Simulation summary

We ran DFT (PBEsol) on rutile WO2 (#136) and found that its ρ_calc is 10.86 g/cc, its mean distance to the closest neighbouring atom is 1.969 Å, its lattice constant a is 4.967 Å, its lattice parameter c is 2.676 Å and its mean distance between the tungsten site and the 6 closest atoms is 2.018 Å. When WO2 (monoclinic, P21/c) is measured, the density is 10.82 g/cm³ (X-ray density).